Task: estimate the vdW-DF2 result for the methanol/Ir(111) adsorption system with a clean substrate surface (molecularly adsorbed at 0.98 per nm²) (remark: the same calculation in r2SCAN+rVV10 missed its lab check).
Answer: adsorption energy, negative when adsorption is favourable -0.49 eV

Q: What does scalar-relativistic r2SCAN give for an isolated pair of neutral W and Au atoms (lowest electronic state found, the interaction energy over the bare nuclei's repulsion) (remark: not checked against measurements; lacks spin-orbit coupling, which matters here)?
A: The screening function φ(1.1 Å) is 0.00252, the screening function φ(1.2 Å) is 0.00172, the screening function φ(1.3 Å) is 0.00118, the screening function φ(1.4 Å) is 0.000804, the screening function φ(1.5 Å) is 0.000543 and the screening function φ(1.6 Å) is 0.000355.

Task: estimate the PBE0-D3(BJ)//ωB97X-D3(BJ) result for the SeH⁺ + CF₃ + 2e⁻ channel in electron ionization of gas-phase SeH(CF₃) (remark: not checked against measurements).
Answer: thermodynamic threshold (T = 0 K) 12.42 eV

Q: What does PW6B95-D3(BJ)//ωB97X-D3(BJ) give for the bimolecular gas-phase abstraction step CH₃ + MoF₅ → CH₃F + MoF₄ (remark: the same calculation in ωB97M-V missed its lab check on transition metals' reaction enthalpies)?
A: The ΔrH(298 K) is -82.8 kJ/mol.